A neutral F interstitial in FrAgGeF6 (P312) (27-atom cell) was studied in DFT-PBEsol, where its computed widest gap near the Fermi level equals 3.004 eV and its computed gap between filled and empty levels equals 0.067 eV.
A neutral H interstitial in GaAlBi2 (R3m) (28-atom cell) was studied in HSE12s, where its density of states within about 0.4 eV of the Fermi level equals 0.107 states/eV per atom.
Within DFT-r2SCAN, the (110) face of Fe4 Ni5 Pd1 (Pmmm) (6.1 Å thin film) is found to have a work function of 4.88 eV.
A neutral nickel-on-platinum antisite defect (NiPt) in Ni3 Pt2 Y1 (P6/mmm) (calculated in a cell of 36 atoms) was studied in DFT-r2SCAN (remark: doubtful), where its net spin moment of the cell equals 11.55 μB.
Within DFT-HSE06, a (010) thin film of Bi7 La3 (film thickness ~13 Å) is found to have a work function of 3.42 eV.
The (001) face of Ru2 Ta1 (I41/amd) (6.0 Å thin film) was studied in BEEF-vdW (remark: doubtful: it includes the strain energy of another functional's geometry), where its surface energy equals 2.79 J/m2.
Within LAK, lead replacing sodium (PbNa) in Na1 Rb1 S1 (P4/nmm) (1-in-8 replacement) is found to have a net spin moment of the cell of 1 μB and a largest spin moment on one atom of 0.233 μB.
Within DFT-PBEsol, Ag1 Au1 Cl4 Cs2 F2 (Fmmm) is found to have a volume of 26.0 Å³/atom.